Simulation summary

- K2NiF4-type Ca₂SiO₄: r2SCAN+D4 lowest optical phonon at the zone centre (negative if imaginary) 204.5 cm⁻¹, mean electronic relative permittivity 3.499, long-wavelength refractive index (mean over directions) 1.871, birefringence (extraordinary less ordinary index) 0.007 [experimental value: Ca2SiO4 (larnite, P21/c): size of the birefringence = 0.023 (at 589 nm); Ca2SiO4 (β (larnite), P21/c): refractive index = 1.715 (at 589 nm)]
- TiAu₅ (Cmmm), pressure: 15 GPa: PBEsol+DMFT largest lasting moment of a d shell in the paramagnet 0.594 μB, largest instantaneous moment of a d shell 1.714 μB, mass enhancement of the quasiparticles 1.424
- CsK₂YNb₂O₈ (P3̄m1): r2SCAN+D3(BJ) electron effective mass 1.02 m_e
- Mg₃HgTe₄ (P4̄3m): PBEsol lowest optical phonon at the zone centre (negative if imaginary) 30.74 cm⁻¹, mean lattice thermal conductivity at 300 K with a single isotope of each element 2.283 W/(m K)
- Ca₄CoCuAg₂N₂ (I4/mmm), constrained to the Sr₄CoCuAg₂N₂ lattice: r2SCAN mean distance to the nearest neighbour 2.464 Å, mean distance from the Ca site to its 2 nearest neighbours 2.708 Å
- ScCu₄Cd (F4̄3m), biaxially strained by -2.4% in the (110) plane: PBEsol density of states within about 0.2 eV of the Fermi level 0.511 states/eV per atom, energy relative to the unstrained cell 12.86 meV/atom, mean in-plane stress, positive in tension -6.309 GPa
- Na₄Cu₂PSb (Amm2): PET-OMat-S (machine-learned potential) (remark: without LO-TO splitting) highest zone-center phonon 347 cm-1
- GaAl₄N₅ (Imm2): r2SCANh computed smallest direct gap 4.472 eV
- Nb₂Ga (I4/mmm): PBEsol+DMFT computed band gap 0.00 eV
- IrCoCu₂Al₄ (Cmm2): r2SCAN density of states within about 0.2 eV of the Fermi level 0.086 states/eV per atom
- MnPd₇ (Fm3̄m), constrained to the MnFe₇ lattice: MACE-MPA-0 (machine-learned potential) lowest optical phonon at the zone centre (negative if imaginary) 142.7 cm⁻¹
- RbNaNb₂O₆ (Pm): MACE-MPA-0 (machine-learned potential) (remark: without LO-TO splitting) highest zone-center phonon 807 cm-1
- YZrGe (P4/nmm): WC density of states within about 0.2 eV of the Fermi level 0.892 states/eV per atom
- In₂BiSbSe₄ (P2/m), +1.6% (001) biaxial strain, out-of-plane dimension fixed: r2SCAN (remark: doubtful) energy relative to the unstrained cell 4.423 meV/atom
- Ba2La2Ag2SeS5 (Cm), on the lattice of Sr2La2Ag2SeS5: r2SCAN mean distance to the nearest neighbour 2.796 Å, mean distance from the Ba site to its first shell of neighbours 3.154 Å
- Hf₂NbC₃ (P3̄m1), uniaxial strain ε = +1.6% along [0001]: PBEsol volume 11.9 Å³/atom